DFT results

Compound & Symmetry & Case & Functional & Volume per atom [A^3/atom] \\
\hline
triclinic Pb$_5$SnS$_4$Se$_2$ & P1 & under biaxial strain of +0.5% in the (001) plane & PET-OMat-S (machine-learned potential) & 28.0 \\